First-principles data

According to r2SCAN meta-GGA, ZB GaN containing 12.5% lithium and 12.5% phosphorus (cation basis) (stress-free, one quasi-random Ga36Li6P6N48 cell) (remark: not checked against measurements) has an energy above the wurtzite phase of -85.1 meV per formula unit.
At the DD-r2SCAN level, a substitutional Zn dopant paired with a substitutional Sn dopant in diamond cubic Si [Fd-3m, #227] (net spin 1 μB at charge -1 and 0 μB at charge -2) shows a (-1/-2) defect level above the top of the valence band of 0.92 eV and a (-1/-2) defect level below the bottom of the conduction band of 0.22 eV.
At the PBEsol on HSE06 geometries level, a Zn-for-Al substitution paired with a Ge-for-Al substitution in α-Al2O3 (charge -1, spin 1/2, about C3 symmetry, nucleus: Ge with 6 O at 1.99 to 2.07 Å, part of the defect and with the most spin) (remark: this charge is never the stable one; the isotropic part lacks core polarization) shows an a_iso(⁷³Ge) of -1424 MHz and a uniaxial part (A∥ − A_iso)/2 of the Ge-73 hyperfine tensor of -2.37 MHz.
According to HSE06 hybrid DFT, Co in an interstitial position in rhombohedral BaTiO3 has a r_min(Co–O), charge state q = +5 of 1.76 Å, a r_min(Co–O), charge state q = +3 of 1.81 Å, a r_min(Co–O), charge state q = +2 of 1.85 Å, a r_min(Co–O), charge state q = +1 of 1.93 Å, a r_min(Co–O), charge state q = 0 of 1.95 Å and a r_min(Co–O), charge state q = -1 of 1.95 Å.
According to r2SCAN + one-dimensional multiphonon theory with HSE06 coupling, vanadium (V, which isn't a vacancy) on Ga's site in zinc-blende GaSb [F-43m] (net spin 2 μB at charge 0 and 3 μB at charge -1) (remark: one charge would lose its carrier to a band; from an extrapolated curve; other routes probably dominate; such values missed their lab check badly, and real capture can be far faster) has a hole capture cross section by direct multiphonon emission at 300 K for the defect in charge state -1 of 3.7e-19 cm².
At the LAK on r2SCAN geometries level, an O atom (bonded to 1 In and 3 Zn; 2.64 Å from the defect) at an O vacancy holding one H (charge -1; as H on metal; the missing O was bonded to 4 Zn; nearest metals Zn at 1.7 Å, Zn at 1.8 Å, Zn at 2.3 Å, Zn at 3.2 Å and Zn at 3.4 Å) in amorphous In-Zn oxide (In:Zn = 1:2) (remark: such values missed their lab check; a learned potential made the glass; it may ionize in a larger cell; metals trap two of the electrons, and in HSE06 such forms are almost never as stable as charge +1; includes a lasting rearrangement of the glass) shows a ¹⁷O C_Q of 3.73 MHz.
At the HSE06 at r2SCAN's lattice level, H in an interstitial position paired with an Y-for-Ge substitution in hexagonal GeO2 (charge 0, C1 symmetry, local vibrational mode: the 3rd highest of 4, mostly of atoms other than the defect's H, in a phonon gap) (remark: its lab check passed, but had no case like this) shows a vibrational wavenumber in the harmonic approximation using a cell with 72 sites and a single k point of 691 1/cm.
According to HSE06-D3(BJ)//r2SCAN+rVV10, the reaction AlCH3(g) + H* → AlH(CH3)* (insertion in a surface bond) at a surface N atom on H-covered GaN(000-1) (H on three top atoms in four, 1.05 nm² cell) (remark: not checked against measurements) has an adsorption energy before reaction (negative if bound) of -1.85 eV and an energy of the product relative to the separated reactants of -2.98 eV.
According to r2SCAN+rVV10, the band of the Si-O stretch of OH bonded to Si (the lower in wavenumber of 2 such; 2 modes per cell) at the reacting site after the step O-Ru(C5H5)* + HCOOH → O-Ru(O2CH)* + CpH (earlier: RuCp2 binds at O-H and loses Cp as CpH) on (101) surface of α-cristobalite SiO2 with 4.9 Q³ silanols/nm² (1.6 nm² cell) (remark: such values missed their lab check in r2SCAN+rVV10; the product may have lower forms) has an intensity-weighted harmonic frequency ΣI_iω_i/ΣI_i of 929 1/cm and a harmonic vibrational frequency upon H-to-D isotopic substitution of 928 1/cm.
At the RPBE on r2SCAN geometries level, vacancy-assisted La migration in titanium carbide (TiC) [Fm-3m, #225] (on Ti's site, paired with a vacancy of Ti, rich limits set by the pure elements or spontaneous vacancies, ignoring other compounds) (remark: the same calculation in r2SCAN missed its lab check; a lower path may be missing; diffusion in real samples may be far faster) shows an activation energy of diffusion with equilibrium vacancies, Ti-rich of 5.87 eV and an activation energy of diffusion with equilibrium vacancies, C-rich of 5.37 eV.
At the HISS level, an H interstitial near the HfO2/GaN(0001) interface (4.6 Å into the amorphous HfO2 from interface 2, the N face, (000-1), of GaN against HfO2, bonded to 1 O at charge +1, bonded to 3 Hf at charge -1) (remark: one site in one model; the same calculation in HSE06 missed its lab check) shows an E_t − E_v (+1/-1), GaN of 3.13 eV.
At the HSE06 hybrid DFT level, a Cd-for-Si substitution in beta-Si3N4 (charge 0, spin 1, about Cs symmetry, nucleus: N with 2 Si at 1.64 to 1.66 Å and 1 Cd at 2.03 Å, 3.41 Å from the atom with the most spin, mean of 2 alike) shows a net p-electron spin within the atom's projector augmented-wave sphere of 0.036 electrons.